Calculated properties

crystal & system & theory & remark & Zn 2p3/2 binding energy (referenced to the vacuum level of the adsorbate-free surface, calibrated to one measured line) [eV] \\
\hline
bare wurtzite ZnO(10-10) & surface Zn atom (bonded to 2 O, and to 2 F of the adsorbate; level with the adsorbate-free surface's top heavy atom) beside the adsorbed product of the step WF5* → WF4* + F* (earlier: WF6 dissociates at its bond to F), coverage 0.75 per nm² & r²SCAN ΔSCF on r²SCAN+rVV10 geometries & its lab check passed, but had no case like this; its calibration, in a metal, may not carry over; the product may have lower forms & 1026.98 \\